DFT results

cubic CoRhFeSi (#216) (uniaxial [001] strain of +1%) was studied in SCAN+rVV10, where its magnetization M equals 1.38 μ_B/atom.

Within PBEsol, L10 PdMn (uniaxial [001] strain of +3%) is found to have a magnetization M of 0.00 μ_B/atom.